DFT results

Compound & Symmetry & Case & Theory & Calculated band gap [eV] & lab value \\
\hline
SrZn$_2$Sn$_2$ & P2$_1$/m, monoclinic & (010) face, 6.8 Å film & r2SCAN & 0.00 & - \\
rock-salt strontium monosulfide & - & (001) face, 9.0 Å film & AM05 & 2.63 & bulk SrS (face-centred cubic, Fm-3m): band gap 4.3 eV \\
SrCaSe$_4$ & P4/nbm, tetragonal & - & GLLB-SC & 1.33 & - \\
Li$_3$NbO$_4$ (trilithium niobate) & I4/mmm, tetragonal & - & r²SCAN+D3(BJ) & 1.65 & - \\
Sn$_6$SSe$_5$ & C2/m, monoclinic & (010) face, 18.9 Å film & PBEsol & 0.00 & - \\
W$_3$Mo$_2$Ge$_2$Si$_8$ & C2/m, monoclinic & (110) face, 7.8 Å film & HSE06 & 0.00 & - \\
Y$_5$GaAl$_4$ & P4/mmm, tetragonal & (101) face, 10.5 Å film & HSE06 & 0.00 & - \\
Al4Si4TeSe3 & Pm & - & HSE06 & 1.81 & - \\